DFT results

crystal & space group & case & method & remark & principal ⁹¹Zr hyperfine value (smallest in size) [MHz] & principal ⁹¹Zr hyperfine value (middle in size) [MHz] & principal ⁹¹Zr hyperfine value (largest in size) [MHz] \\
\hline
m-ZrO$_2$ & - & O self-interstitial neighboring Zr-site Nb ($\mathrm{O_{i}}$–$\mathrm{Nb_{Zr}}$), charge 0, spin 1/2, about C1 symmetry, nucleus: Zr with 8 O at 2.07 to 2.36 Å, 2.12 Å from the atom with the most spin & HSE06 & this charge is never the stable one; the isotropic part is numerically unsure by about 3 MHz; the isotropic part lacks core polarization & 16.5 & 17.0 & 17.9 \\
zircon-type ZrSiO$_4$ & - & O-site N neighboring Si-site Al ($\mathrm{N_{O}}$–$\mathrm{Al_{Si}}$), charge +3, spin 1/2, about C1 symmetry, nucleus: Zr with 8 O at 2.08 to 2.65 Å, 3.44 Å from the atom with the most spin & HSE06 & the isotropic part is numerically unsure by about 3 MHz; the isotropic part lacks core polarization & -2.06 & -2.35 & -7.17 \\
HfZrO$_4$ & Pc & O vacancy neighboring Hf-site Sr ($\mathrm{V_{O}}$–$\mathrm{Sr_{Hf}}$), polar orthorhombic phase, Hf and Zr in alternate (001) planes, charge +1, spin 1/2, on the O site with 2 Hf and 1 Zr at a mean 2.11 Å, about C1 symmetry, nucleus: Zr with 7 O at 2.07 to 2.26 Å, 2.07 Å from the atom with the most spin & HSE06 & this charge is never the stable one; the isotropic part is numerically unsure by about 3 MHz; the isotropic part lacks core polarization & 5.50 & 7.29 & 8.11 \\
monoclinic HfO2 & P21/c & S on O's site next to Zr on Hf's site, charge -1, spin 1/2, on the O site with 3 Hf at a mean 2.08 Å, about C1 symmetry, nucleus: Zr with 6 O at 2.18 to 2.28 Å and 1 S at 2.40 Å, part of the defect and with the most spin & HSE06 & hardly checked against measurements for such a metal; much of the isotropic part may be the PAW potential's error; the isotropic part is numerically unsure by about 3 MHz; the orbital term is left out, and may be large; the isotropic part lacks core polarization & 58.0 & 81.8 & 108 \\